Simulation summary

orthorhombic Ta-Ni-Pt compound Ta3Ni2Pt3 [Immm] by r2SCAN meta-GGA => ρ × λ (worst axis) 17.5 ×10⁻¹⁶ Ω m²
LuIrSn [P-62m] by r2SCAN meta-GGA => ρ × λ (worst axis) 26.4 ×10⁻¹⁶ Ω m²
NiCu8Zn3 [Pm] by r2SCAN meta-GGA => ρ × λ (worst axis) 9.80 ×10⁻¹⁶ Ω m²
tetragonal Rh-Pt-Ga compound Rh5PtGa4 [P4/mmm] by r2SCAN meta-GGA => ρ × λ (worst axis) 39.3 ×10⁻¹⁶ Ω m², transport spin polarization 3 %